Simulation summary

compound & symmetry & functional & bulk modulus B$_{0}$ [GPa] \\
\hline
LaZrTaO$_{6}$ & No. 163 & PBEsol & 141 \\
Ti$_{4}$PtZn & No. 123 & PBEsol & 144 \\
In3Ga2Sb5 & Cm & PBEsol & 46 \\
iron palladium & No. 141 & MEAM (force field) & 159 \\
RbCsSe & No. 129 & PBEsol & 12 \\
TiV2Mo & Fm-3m & LDA & 204 \\
SrZrRhAl & F-43m & PET-OMat-S (machine-learned potential) & 87 \\
WNb$_{3}$Se$_{4}$Te$_{4}$ & No. 156 & rVV10 & 41 \\
CdZn$_{2}$S$_{2}$Te & No. 44 & PET-MAD-S 1.6 (machine-learned potential) & 59 \\
GaAlAsSb & P3m1 & PBEsol & 59 \\
BaInAl & No. 139 & HSE06 & 26 \\
SnMoTe4 & Pmmn & rVV10 & 35 \\